DFT results

F on O's site in a stack of amorphous HfO2 and amorphous SiO2 between TiN(001) electrodes with 1.7 more O per nm², 5.4 Å from the electrode's outer plane at interface 1 (with the amorphous HfO2), in the amorphous HfO2, at a site bonded to 4 Hf, 8.6×10¹³ per cm²
functional: LAK
remark: one site in one model; includes another atom's leaving its site
q at EF of the electrode: 1 e
change in the electrode's Bader electron count caused by the defect: 0.55
qB(F), the net Bader charge: -0.82 e